Computed values

* tetragonal strontium zinc selenide SrZnSe2 (No. 115): r2SCAN+rVV10 total magnetic moment per atom 0.00 μB/atom